Simulation summary

compound, symmetry, system, method, remark, result, observed
free-standing (110) slab of polar orthorhombic (Pca21) HfO2 with 8 cation layers, -, "polar along c, 1 × (2 N in place of 3 O) on each face of the 36 Å² cell", HSE06 on r2SCAN+rVV10 geometries, not checked against measurements, "specific surface energy (mean of both faces, relative to the crystal and free NH3 and H2O at 0 K) 3.5 J m⁻²; relative energy (references: monoclinic P21/c bulk, free NH3 and free H2O, 0 K) 1063.2 meV per cation; energy of the uncleaved crystal above the bulk monoclinic phase (space group P21/c) 72.4 meV per cation; reaction energy ΔE of the bare slab with NH3, giving off H2O, per 3 O removed and 2 N incorporated (ΔE < 0 favourable) 4.135 eV; size of the vacuum-level shift from one face to the other 0.00 eV; ionisation energy minus that of the adsorbate-free film (taken from the bulk valence band edge, mean of both sides) -0.17 eV", -
6-cation-layer unsupported (001) slab of anatase TiO2 (space group I41/amd), -, "2×2 cell of area 57 Å², 3 O on each side replaced one-for-one with NH", r2SCAN on r2SCAN+rVV10 geometries, not checked against measurements, "specific surface energy (mean of both faces, relative to the crystal and free NH3 and H2O at 0 K) 1.9 J m⁻²; E_sub per O replaced by NH (referenced to the clean slab, NH3 consumed, H2O formed, negative if favored) 0.841 eV", -
free-standing (101) slab of polar orthorhombic (Pca21) Hf0.5Zr0.5O2 with 8 cation layers, -, "c-axis polarization, alternating hafnium and zirconium planes, uptake of 2 H2O per face, negative face gaining 1 H⁺ from the positive face, both per 37 Å² cell", LDA on r2SCAN+rVV10 geometries, not checked against measurements, "specific surface energy (mean of both faces, relative to the crystal and free H2O at 0 K) 0.1 J m⁻²; energy above the monoclinic bulk (space group P21/c), with H2O referenced to the free molecule at 0 K 80.4 meV per cation; energy of the uncleaved crystal above the bulk monoclinic phase (space group P21/c) 43.3 meV per cation; reaction energy per cell of the bare film taking up H2O (negative when exothermic) -8.851 eV", -
freestanding (010)-oriented monoclinic ZrO2 (P21/c) thin film with a thickness of 6 cation layers, -, "3 H2O(ads) per side per cell, cell area 27 Å²", r2SCAN+rVV10, this method missed its lab check, "specific surface energy (mean of both faces, relative to the crystal and free H2O at 0 K) -0.6 J m⁻²; E_ads per H2O on the clean slab (negative if exothermic) -1.217 eV", -
NiAl, Pm-3m, "(110) surface, unreconstructed", DFT-PBEsol, not checked against measurements, specific surface energy 1.8 J m⁻², -
(100) slab in vacuum with 12 cation layers cleaved from bulk rock-salt AlN (space group Fm-3m), -, pristine surface, LDA on r2SCAN+rVV10 geometries, not checked against measurements, specific surface energy (mean of both faces) 1.7 J m⁻²; formation energy E_f with respect to bulk wurtzite (P63mc) 332.3 meV per cation; energy of the crystal that it was cut from relative to the bulk wurtzite (P63mc) phase 188.1 meV per cation; size of the vacuum-level shift from one face to the other 0.00 eV, -
TiSi2 (010) surface, No. 70, "outer planes as cut: Ti/Si/Si/Ti at depths of 0.0/0.7/1.4/2.1 Å, axes: 4.8 × 8.3 × 8.5 Å", r2SCAN+rVV10//rev-vdW-DF2, not checked against measurements, specific surface energy (at mid-range chemical potentials) 2.8 J m⁻², -
CuAl (110) surface, No. 12, "outer planes as cut: Cu/Al/Al/Al at depths of 0.0/0.5/0.9/1.4 Å, axes: 12.1 × 4.1 × 6.9 Å", RPBE//rev-vdW-DF2, not checked against measurements, specific surface energy (at mid-range chemical potentials) 1.4 J m⁻², -
"substrate-free SnO2 film (tetragonal rutile, P42/mnm) with (100) orientation and 6 layers of cations", -, "2×1 in-plane cell, uptake of 2 HF per face per 30 Å²", r2SCAN+rVV10, not checked against measurements, "specific surface energy (mean of both faces, relative to the crystal and free HF at 0 K) -0.5 J m⁻²; formation energy from bulk rutile (P42/mnm) and free HF molecules at 0 K -165.7 meV per cation; E_ads per HF on the clean slab (negative if exothermic) -2.092 eV", -
RhSi (101) surface, No. 62, "outer planes as cut: Rh2/Si/Si/Si at depths of 0.0/0.2/0.7/1.8 Å, axes: 5.6 × 3.1 × 6.4 Å", rev-vdW-DF2, not checked against measurements, specific surface energy 2.3 J m⁻², -
IrSi, Pnma, "(201) surface, outer planes as cut: IrSi/Ir/Si/Si at depths of 0.0/0.2/0.6/0.9 Å, axes: 5.6 × 3.3 × 6.3 Å", rev-vdW-DF2, not checked against measurements, specific surface energy 2.5 J m⁻², -
Cu, Fm-3m, "(501) surface, unreconstructed, vicinal to (100)", r2SCAN+rVV10 on rescaled PBEsol geometries, not checked against measurements, specific surface energy 2.1 J m⁻², Cu (Fm-3m): mean surface energy = 1.67 J/m²